Formula  Case  Functional  Remark  Result
amorphous InGaZnO4  O atom (bonded to 2 Ga and 1 Zn; 3.63 Å from the defect) at interstitial H (charge -1; as a hydroxyl; nearest metals Ga at 2.5 Å, Ga at 2.7 Å, In at 2.8 Å, Ga at 3.2 Å and Zn at 3.2 Å)  r²SCAN  not checked against measurements; a learned potential made the glass; it may ionize in a larger cell; metals trap two of the electrons, and in HSE06 such forms are almost never as stable as charge +1; includes a lasting rearrangement of the glass; without the cell's charged background, about 0.2 eV higher per unit of positive charge; with the core hole its sign may differ  O 1s binding energy shift in the initial-state approximation, relative to the O mean in the pristine film 0.78 eV; O 1s binding energy shift without final-state effects, relative to the same atom in the absence of the defect 0.09 eV
In-Zn-O in the amorphous phase (In:Zn at. ratio 2:1)  O atom (bonded to 2 In and 2 Zn; to 2 In and 1 Zn without the defect; 2.65 Å from the defect) at interstitial H (charge -1; as H on metal; nearest metals In at 1.8 Å, In at 2.1 Å, In at 2.7 Å, Zn at 3.1 Å and Zn at 3.4 Å)  r²SCAN  not checked against measurements; a learned potential made the glass; usually not the lowest form at this charge; without the cell's charged background, about 0.2 eV higher per unit of positive charge; with the core hole its sign may differ  O 1s binding energy shift in the initial-state approximation, relative to the O mean in the pristine film 0.36 eV; O 1s binding energy shift without final-state effects, relative to the same atom in the absence of the defect 0.20 eV
amorphous multicomponent oxide with In, Ga and Zn cations in a mole ratio of 3:1:1  O atom (bonded to 4 In; 3.62 Å from the defect) at an O vacancy (charge +2; the missing O was bonded to 2 In and 1 Ga; nearest metals Ga at 1.9 Å, In at 2.2 Å, In at 2.2 Å, In at 3.4 Å and In at 3.8 Å)  r²SCAN  not checked against measurements; a learned potential made the glass; includes a lasting rearrangement of the glass; without the cell's charged background, about 0.2 eV higher per unit of positive charge; with the core hole its sign may differ  O 1s binding energy shift in the initial-state approximation, relative to the O mean in the pristine film -0.15 eV; O 1s binding energy shift without final-state effects, relative to the same atom in the absence of the defect 0.11 eV
In-Ga-O in the amorphous phase (In:Ga at. ratio 1:1)  O atom (bonded to 2 In and 1 Ga; 2.93 Å from the defect) at an O vacancy holding one H (charge -1; as H on metal; the missing O was bonded to 1 In and 2 Ga; nearest metals Ga at 1.9 Å, Ga at 2.0 Å, In at 2.2 Å, In at 3.1 Å and Ga at 3.2 Å)  r²SCAN  not checked against measurements; a learned potential made the glass; it may ionize in a larger cell; metals trap two of the electrons, and in HSE06 such forms are almost never as stable as charge +1; without the cell's charged background, about 0.2 eV higher per unit of positive charge; with the core hole its sign may differ  O 1s binding energy shift in the initial-state approximation, relative to the O mean in the pristine film -0.34 eV; O 1s binding energy shift without final-state effects, relative to the same atom in the absence of the defect 0.10 eV
amorphous In-Ga-Zn oxide (In:Ga:Zn = 5:1:3)  O atom (bonded to 3 In and 1 Zn; 2.69 Å from the defect) at an O vacancy holding one H (charge +1; as H on metal; the missing O was bonded to 3 In and 1 Zn; nearest metals In at 1.9 Å, In at 2.5 Å, In at 2.5 Å, Zn at 2.6 Å and In at 3.3 Å)  r²SCAN  not checked against measurements; a learned potential made the glass; includes a lasting rearrangement of the glass; without the cell's charged background, about 0.2 eV higher per unit of positive charge; with the core hole its sign may differ  O 1s binding energy shift in the initial-state approximation, relative to the O mean in the pristine film 0.08 eV; O 1s binding energy shift without final-state effects, relative to the same atom in the absence of the defect -0.04 eV
amorphous multicomponent oxide with In, Ga and Zn cations in a mole ratio of 4:2:3  O atom (bonded to 2 In and 1 Ga; 3.41 Å from the defect) at an O vacancy holding one H (charge +1; as H on metal; the missing O was bonded to 3 In; nearest metals In at 2.0 Å, In at 2.5 Å, Zn at 2.8 Å, In at 2.9 Å and In at 3.3 Å)  r²SCAN  not checked against measurements; a learned potential made the glass; without the cell's charged background, about 0.2 eV higher per unit of positive charge; with the core hole its sign may differ  O 1s binding energy shift in the initial-state approximation, relative to the O mean in the pristine film 0.15 eV; O 1s binding energy shift without final-state effects, relative to the same atom in the absence of the defect 0.03 eV
amorphous multicomponent oxide with In, Ga and Zn cations in a mole ratio of 1:3:2  O atom (bonded to 2 Ga and 1 Zn; 3.62 Å from the defect) (the higher in shift of 2 such) at interstitial H (charge -1; as a hydroxyl; nearest metals Ga at 2.4 Å, Zn at 2.6 Å, In at 2.9 Å, Zn at 3.0 Å and Zn at 3.0 Å)  r²SCAN  not checked against measurements; a learned potential made the glass; metals trap two of the electrons, and in HSE06 such forms are almost never as stable as charge +1; includes a lasting rearrangement of the glass; without the cell's charged background, about 0.2 eV higher per unit of positive charge; with the core hole its sign may differ  O 1s binding energy shift in the initial-state approximation, relative to the O mean in the pristine film 0.10 eV; O 1s binding energy shift without final-state effects, relative to the same atom in the absence of the defect -0.32 eV
amorphous multicomponent oxide with In, Ga and Zn cations in a mole ratio of 2:1:1  O atom (neighbours Zn at 1.91 Å (which has 3 O), Zn at 1.97 Å (4 O), In at 2.15 Å (5 O), Zn at 2.19 Å (5 O)), defect-free, quenched sample 7  r²SCAN  not checked against measurements; a learned potential made the glass  O 1s binding energy shift in the initial-state approximation, relative to the O mean in the pristine film 0.26 eV
In-Ga-O in the amorphous phase (In:Ga at. ratio 1:2)  O atom (bonded to 1 In and 3 Ga; to 3 Ga without the defect; 2.43 Å from the defect) at an O vacancy holding one H (charge -1; as H on metal; the missing O was bonded to 4 Ga; nearest metals Ga at 1.7 Å, Ga at 2.0 Å, Ga at 2.2 Å, Ga at 2.2 Å and Ga at 3.3 Å)  r²SCAN  not checked against measurements; a learned potential made the glass; it may ionize in a larger cell; metals trap two of the electrons, and in HSE06 such forms are almost never as stable as charge +1; without the cell's charged background, about 0.2 eV higher per unit of positive charge; with the core hole its sign may differ  O 1s binding energy shift in the initial-state approximation, relative to the O mean in the pristine film 0.44 eV; O 1s binding energy shift without final-state effects, relative to the same atom in the absence of the defect 0.35 eV
amorphous multicomponent oxide with In, Ga and Zn cations in a mole ratio of 1:1:2  O atom (bonded to 1 In and 2 Ga; to 1 In, 1 Ga and 1 Zn without the defect; 3.60 Å from the defect) at an O vacancy (charge +2; the missing O was bonded to 2 Ga and 1 Zn; nearest metals Ga at 1.7 Å, Zn at 1.9 Å, Ga at 1.9 Å, Zn at 3.3 Å and In at 3.3 Å)  r²SCAN  not checked against measurements; a learned potential made the glass; the structure isn't a minimum in HSE06; includes a lasting rearrangement of the glass; without the cell's charged background, about 0.2 eV higher per unit of positive charge; with the core hole its sign may differ  O 1s binding energy shift in the initial-state approximation, relative to the O mean in the pristine film 0.45 eV; O 1s binding energy shift without final-state effects, relative to the same atom in the absence of the defect 0.64 eV
amorphous multicomponent oxide with In, Ga and Zn cations in a mole ratio of 1:2:1  O atom (bonded to 1 In, 2 Ga and 1 Zn; to 1 In and 3 Zn without the defect; 2.81 Å from the defect) at interstitial H (charge -1; as a hydroxyl; nearest metals Ga at 2.5 Å, Ga at 2.6 Å, Ga at 2.6 Å, In at 2.7 Å and Ga at 3.4 Å)  r²SCAN  not checked against measurements; a learned potential made the glass; metals trap two of the electrons, and in HSE06 such forms are almost never as stable as charge +1; includes a lasting rearrangement of the glass; without the cell's charged background, about 0.2 eV higher per unit of positive charge; with the core hole its sign may differ  O 1s binding energy shift in the initial-state approximation, relative to the O mean in the pristine film -0.06 eV; O 1s binding energy shift without final-state effects, relative to the same atom in the absence of the defect 0.54 eV
amorphous multicomponent oxide with In, Ga and Zn cations in a mole ratio of 1:3:6  O atom (bonded to 1 In, 2 Ga and 1 Zn; 3.17 Å from the defect) at an O vacancy holding one H (charge +1; as H on metal; the missing O was bonded to 1 Ga and 3 Zn; nearest metals Zn at 1.7 Å, Zn at 1.9 Å, Zn at 2.2 Å, Ga at 2.9 Å and Zn at 2.9 Å)  r²SCAN  not checked against measurements; a learned potential made the glass; without the cell's charged background, about 0.2 eV higher per unit of positive charge; with the core hole its sign may differ  O 1s binding energy shift in the initial-state approximation, relative to the O mean in the pristine film 0.23 eV; O 1s binding energy shift without final-state effects, relative to the same atom in the absence of the defect 0.31 eV
In-Zn-O in the amorphous phase (In:Zn at. ratio 5:1)  O atom (bonded to 3 In and 1 Zn; 2.72 Å from the defect) at an O vacancy holding two H (charge +2; as one H on metal and a hydroxyl; the missing O was bonded to 4 In and 1 Zn; nearest metals Zn at 2.0 Å, In at 2.3 Å, In at 2.6 Å, In at 2.7 Å and In at 2.8 Å)  r²SCAN  not checked against measurements; a learned potential made the glass; without the cell's charged background, about 0.2 eV higher per unit of positive charge; with the core hole its sign may differ  O 1s binding energy shift in the initial-state approximation, relative to the O mean in the pristine film 0.30 eV; O 1s binding energy shift without final-state effects, relative to the same atom in the absence of the defect 0.40 eV
Ga2O3 in the amorphous state  O atom (neighbours Ga at 1.83 Å (which has 4 O), Ga at 1.90 Å (4 O), Ga at 2.06 Å (5 O); 2.39 Å from the defect) at an O vacancy holding one H (charge +1; as H on metal; the missing O was bonded to 4 Ga; nearest metals Ga at 1.8 Å, Ga at 2.1 Å, Ga at 2.2 Å, Ga at 2.3 Å and Ga at 3.4 Å)  r²SCAN  not checked against measurements; a learned potential made the glass; without the cell's charged background, about 0.2 eV higher per unit of positive charge; with the core hole its sign may differ  O 1s binding energy shift in the initial-state approximation, relative to the O mean in the pristine film 0.48 eV; O 1s binding energy shift without final-state effects, relative to the same atom in the absence of the defect 0.64 eV
amorphous In-Ga-Zn oxide (In:Ga:Zn = 10:1:1)  O atom (bonded to 3 In; to 3 In and 1 Zn without the defect; 3.06 Å from the defect) at interstitial H (charge +1; as a hydroxyl; nearest metals In at 2.6 Å, In at 2.6 Å, In at 3.0 Å, In at 3.1 Å and In at 3.2 Å)  r²SCAN  not checked against measurements; a learned potential made the glass; includes a lasting rearrangement of the glass; without the cell's charged background, about 0.2 eV higher per unit of positive charge; with the core hole its sign may differ  O 1s binding energy shift in the initial-state approximation, relative to the O mean in the pristine film -0.03 eV; O 1s binding energy shift without final-state effects, relative to the same atom in the absence of the defect -0.28 eV
amorphous multicomponent oxide with In, Ga and Zn cations in a mole ratio of 2:1:2  O atom (bonded to 2 In and 2 Zn; 2.79 Å from the defect) at an O vacancy holding one H (charge -1; as H on metal; the missing O was bonded to 2 Ga and 1 Zn; nearest metals Zn at 1.7 Å, Ga at 1.8 Å, Ga at 2.6 Å, Zn at 2.9 Å and In at 3.2 Å)  r²SCAN  not checked against measurements; a learned potential made the glass; it may ionize in a larger cell; metals trap two of the electrons, and in HSE06 such forms are almost never as stable as charge +1; includes a lasting rearrangement of the glass; without the cell's charged background, about 0.2 eV higher per unit of positive charge; with the core hole its sign may differ  O 1s binding energy shift in the initial-state approximation, relative to the O mean in the pristine film 0.42 eV; O 1s binding energy shift without final-state effects, relative to the same atom in the absence of the defect 0.34 eV
amorphous multicomponent oxide with In, Ga and Zn cations in a mole ratio of 3:1:2  O atom (bonded to 1 In, 1 Ga and 1 Zn; to 1 In, 1 Ga and 2 Zn without the defect; 3.50 Å from the defect) at interstitial H (charge -1; as a hydroxyl; nearest metals Zn at 2.5 Å, Ga at 2.9 Å, In at 2.9 Å, Ga at 2.9 Å and In at 3.0 Å)  r²SCAN  not checked against measurements; a learned potential made the glass; it may ionize in a larger cell; metals trap two of the electrons, and in HSE06 such forms are almost never as stable as charge +1; without the cell's charged background, about 0.2 eV higher per unit of positive charge; with the core hole its sign may differ  O 1s binding energy shift in the initial-state approximation, relative to the O mean in the pristine film 0.12 eV; O 1s binding energy shift without final-state effects, relative to the same atom in the absence of the defect 0.34 eV
amorphous In2O3  O atom (bonded to 3 In; 3.57 Å from the defect) at interstitial H (charge +1; as a hydroxyl; nearest metals In at 2.7 Å, In at 2.8 Å, In at 3.1 Å, In at 3.2 Å and In at 3.2 Å)  r²SCAN  not checked against measurements; a learned potential made the glass; includes a lasting rearrangement of the glass; without the cell's charged background, about 0.2 eV higher per unit of positive charge; with the core hole its sign may differ  O 1s binding energy shift in the initial-state approximation, relative to the O mean in the pristine film 0.34 eV; O 1s binding energy shift without final-state effects, relative to the same atom in the absence of the defect 0.20 eV
In-Zn-O in the amorphous phase (In:Zn at. ratio 1:3)  O atom (bonded to 2 In and 2 Zn; 3.20 Å from the defect) at an O vacancy (charge +2; the missing O was bonded to 2 In and 1 Zn; nearest metals In at 2.3 Å, Zn at 2.3 Å, In at 2.7 Å, Zn at 2.8 Å and Zn at 2.9 Å)  r²SCAN  not checked against measurements; a learned potential made the glass; without the cell's charged background, about 0.2 eV higher per unit of positive charge; with the core hole its sign may differ  O 1s binding energy shift in the initial-state approximation, relative to the O mean in the pristine film 0.44 eV; O 1s binding energy shift without final-state effects, relative to the same atom in the absence of the defect 0.33 eV
In-Ga-O in the amorphous phase (In:Ga at. ratio 3:1)  O atom (bonded to 3 In and 1 Ga; 2.37 Å from the defect) at an O vacancy holding one H (charge +1; as H on metal; the missing O was bonded to 3 In and 1 Ga; nearest metals In at 2.0 Å, In at 2.2 Å, In at 2.3 Å, Ga at 2.9 Å and In at 3.7 Å)  r²SCAN  not checked against measurements; a learned potential made the glass; without the cell's charged background, about 0.2 eV higher per unit of positive charge; with the core hole its sign may differ  O 1s binding energy shift in the initial-state approximation, relative to the O mean in the pristine film 0.14 eV; O 1s binding energy shift without final-state effects, relative to the same atom in the absence of the defect -0.48 eV
In-Ga-O in the amorphous phase (In:Ga at. ratio 1:5)  O atom (bonded to 2 In and 2 Ga; 3.72 Å from the defect) at an O vacancy holding two H (charge +2; as one H on metal and a hydroxyl; the missing O was bonded to 1 In and 3 Ga; nearest metals Ga at 1.9 Å, Ga at 2.2 Å, Ga at 2.3 Å, In at 2.5 Å and Ga at 3.6 Å)  r²SCAN  not checked against measurements; a learned potential made the glass; without the cell's charged background, about 0.2 eV higher per unit of positive charge; with the core hole its sign may differ  O 1s binding energy shift in the initial-state approximation, relative to the O mean in the pristine film 0.34 eV; O 1s binding energy shift without final-state effects, relative to the same atom in the absence of the defect 0.45 eV
amorphous multicomponent oxide with In, Ga and Zn cations in a mole ratio of 2:3:1  O atom (of a hydroxyl; neighbours Ga at 1.88 Å (which has 5 O), In at 2.21 Å (6 O); H at 0.971 Å; 0.97 Å from the defect) at interstitial H (charge +1; as a hydroxyl; nearest metals Ga at 2.4 Å, In at 2.4 Å, Zn at 2.5 Å, Ga at 2.6 Å and Ga at 2.9 Å)  r²SCAN  not checked against measurements; a learned potential made the glass; without the cell's charged background, about 0.2 eV higher per unit of positive charge; with the core hole its sign may differ  O 1s binding energy shift in the initial-state approximation, relative to the O mean in the pristine film 0.99 eV; O 1s binding energy shift without final-state effects, relative to the same atom in the absence of the defect 2.02 eV
amorphous multicomponent oxide with In, Ga and Zn cations in a mole ratio of 1:1:4  O atom (neighbours Zn at 1.87 Å (which has 4 O), Zn at 2.07 Å (4 O), In at 2.10 Å (5 O), Zn at 2.44 Å (5 O); 3.99 Å from the defect) at an O vacancy (charge 0; the missing O was bonded to 1 Ga and 2 Zn; nearest metals Ga at 1.5 Å, Zn at 1.7 Å, Zn at 1.7 Å, Zn at 3.4 Å and Zn at 3.4 Å)  r²SCAN  not checked against measurements; a learned potential made the glass; with the core hole its sign may differ  O 1s binding energy shift in the initial-state approximation, relative to the O mean in the pristine film -0.37 eV; O 1s binding energy shift without final-state effects, relative to the same atom in the absence of the defect 0.25 eV
In-Zn-O in the amorphous phase (In:Zn at. ratio 1:5)  O atom (bonded to 4 Zn; 3.37 Å from the defect) at an O vacancy (charge +2; the missing O was bonded to 4 Zn; nearest metals Zn at 1.9 Å, Zn at 2.0 Å, Zn at 2.1 Å, Zn at 2.5 Å and Zn at 2.9 Å)  r²SCAN  not checked against measurements; a learned potential made the glass; without the cell's charged background, about 0.2 eV higher per unit of positive charge; with the core hole its sign may differ  O 1s binding energy shift in the initial-state approximation, relative to the O mean in the pristine film -0.15 eV; O 1s binding energy shift without final-state effects, relative to the same atom in the absence of the defect -0.25 eV